[DFT (LDA)] Fe (Im-3m): length of lattice vector a = 2.751 angstrom, ρ_calc = 8.905 g/cm3, mean NN distance = 2.383 angstrom [experimental value: a = 2.87 Å (α), density 7870 kg/m³, or 7.87 g/cm³ (at STP)]
[DFT-r2SCAN] HfSi4CGe4 (R3m), at 2.5 GPa: length of lattice vector a = 3.528 angstrom, c lattice constant = 52.04 angstrom, ρ_calc = 5.271 g/cm3, mean NN distance = 2.246 angstrom, shortest Hf nearest-neighbour distance = 2.698 angstrom, longest Hf–neighbour distance in the first coordination sphere = 2.821 angstrom